When Al-site Mo (Mo(Al)) in wurtzite AlN (charge +2, spin 1/2, about Cs symmetry, nucleus: Al with 4 N at 1.85 to 1.95 Å, 3.17 Å from the atom with the most spin, mean of 2 alike) is calculated with DD-PBE0 on HSE06 geometries, the quadrupole coupling eQVzz/h of ²⁷Al is 8.40 MHz and the net spin on the atom (in its Voronoi cell) is 0.006 electrons.
We ran HSE06 on Al-site Os (Os(Al)) in α-Al₂O₃ in #167 (charge +2, spin 3/2, about C3 symmetry, nucleus: Al with 6 O at 1.84 to 1.96 Å, 3.33 Å from the atom with the most spin, mean of 3 alike) and found that its quadrupole coupling eQVzz/h of ²⁷Al is -2.10 MHz, its field-gradient asymmetry η is 0.41, its net spin on the atom (in its Voronoi cell) is 0.005 electrons, its net s spin on the atom (in its PAW sphere) is 0.001 electrons, its net p spin on the atom (in its PAW sphere) is 0.002 electrons and its net d spin on the atom (in its PAW sphere) is 0.002 electrons.